Cs6Pb5GaBr18(01-2) slab (P-1); r2SCAN+rVV10; surface energy: 0.21 J/m²
chrysoberyl (beryllium aluminate), (210) surface; DFT (r2SCAN); surface energy: 2.16 J/m²
Cu2Te3(100) slab (Pmma); DFT (r2SCAN); surface energy: 0.24 J/m²
La16TbIr15O48(01-1) slab (P-1); DFT (r2SCAN); surface energy: 1.42 J/m²
niobium dioxide(001) slab (P2_1/c); DFT (r2SCAN); surface energy: 1.22 J/m²
Rb2ThO3 (Immm), (103) surface; r2SCAN+rVV10 (remark: perhaps lowered by a distortion); surface energy: 0.30 J/m²
BaAcSiO3N (P21/c), (001) surface; DFT (r2SCAN); surface energy: 1.03 J/m²
PtSi2(311) slab (Cmce); DFT (r2SCAN); surface energy: 0.79 J/m²
RhTa7Nb7ReO40(001) slab (Cm); DFT (r2SCAN); surface energy: 0.70 J/m²
palladium disulfide(01-1) slab (P-1); r2SCAN+rVV10; surface energy: 0.83 J/m²
type-I clathrate Ba4Ag3Si20(110) slab; DFT (r2SCAN); surface energy: 0.86 J/m²
Ca6MnO8(111) slab (Fm-3m); DFT (r2SCAN); surface energy: 1.67 J/m²